- GeSi₉ [R3m], ε_biax = +3% in the (0001) plane: DFT (LDA) (remark: doubtful) total energy per atom referenced to zero strain 23.04 meV atom⁻¹
- Ir₃Ti₃Ge₂Si [P3]: MACE-MPA-0 (machine-learned potential) (remark: doubtful; without LO-TO splitting) highest Γ-point phonon frequency 388 cm-1
- FeBi₂ScO₆ [R3], -1.2% uniaxial deformation along [0001]: DFT-PBEsol (remark: doubtful) harmonic average of the effective mass of holes over crystal directions 3.138 m0
- Al₂In₃P₃As₂ [Cm], (001) in-plane biaxial strain of +1.5%, no out-of-plane cell relaxation: DFT-PBEsol calculated band-gap energy 0.75 eV
- zinc-blende HfC: DFT-PBEsol Hill shear modulus 22.02 GPa, isotropic Young's modulus in the Voigt–Reuss–Hill (VRH) scheme 63.28 GPa, elastic tensor component C11 172.7 GPa, elastic tensor component C12 164.1 GPa, elastic tensor component C44 54.50 GPa; vs observed: HfC (B1 NaCl, Fm-3m): shear modulus 193 GPa; HfC (Fm-3m): Young's modulus 424.4 GPa (ceramic, 298 K, sample density 11.94 g/cm3)
- HfNbO4 [R-3m]: DFT-PBEsol calculated band-gap energy 0.00 eV
- NaAlH4 [I41/a], -4.5% biaxial strain in the (001) plane, other dimensions held: DFT-PBE lowest Γ-point phonon frequency excluding acoustic modes (imaginary reported as negative) 113.5 cm-1, mean clamped-ion dielectric constant 3.397, zero-frequency electronic refractive index (directional average) 1.843, refractive index difference ne − no 0.059
- TaGe [F-43m]: PET-OMAD-S (machine-learned potential) volume 24.1 Å^3/atom